Calculated properties

## Co2Rh3 in C2/m
DFT (r2SCAN) results
bulk modulus B: 220 GPa

## CuRbO$_{2}$ in Cmcm
DFT (r2SCAN) results
bulk modulus B: 38 GPa